DFT results

When the In-Pt pair (In on Ag's site and Pt on Ag's site) in Ag (Fm-3m) (108-site supercell) is calculated with r²SCAN, the In–Pt distance in the lowest-energy configuration found is 2.78 Å.